First-principles data

With rev-vdW-DF2+U, we obtain for NaRuPb2O6 in R3 a theoretical VBM–CBM gap of 0.0 eV.

With DFT (PBEsol), we obtain for Mg2N3Nb in C2/c an enthalpy of formation of -1.1 eV/atom.